DFT results

1. MoBr2 in Cmce: r²SCAN+rVV10//rev-vdW-DF2 (remark: not checked against measurements) harmonic free energy of formation at 200 °C (from solid Mo and Br2 gas at 1 bar) -0.705 eV/atom, harmonic free energy of formation at 300 °C (from solid Mo and Br2 gas at 1 bar) -0.650 eV/atom, harmonic free energy of formation at 400 °C (from solid Mo and Br2 gas at 1 bar) -0.596 eV/atom
2. Pd2B in Pnnm, (110) top surface, current along [001], single crystal with fully diffuse surfaces: r²SCAN + a Boltzmann size-effect model (remark: not checked against measurements; its bulk resistivity comes from a calculation that missed its lab check) square-wire resistivity at 295 K (5 nm wide) 85.7 μΩ cm, square-wire resistivity at 295 K (10 nm wide) 53.5 μΩ cm, square-wire resistivity at 295 K (20 nm wide) 37.4 μΩ cm